Simulation summary

Q: What does r2SCAN+rVV10 give for initially bare MgO(100) after substitution of 5.7 O per nm², each by 2 F (cell area 1.41 nm²) (remark: a rebuilt layer, which a real surface needn't reach; from a provisional projection)?
A: The mean ICOHP per F-Mg bond, added F with 3 Mg neighbors is -1.22 eV and the mean ICOBI per F–Mg bond, added F with 3 Mg neighbours is 0.10.